beta-Si3N4 [P63/m], C on Si's site next to interstitial H, charge -1, atom: N with 1 C at 1.54 Å and 2 Si at 1.75 to 1.76 Å, 1.5 Å from the defect | r2SCAN | net Bader charge on N in the ground state: -1.84 e | Bader charge difference Δq of N (defective minus pristine crystal): 0.47 e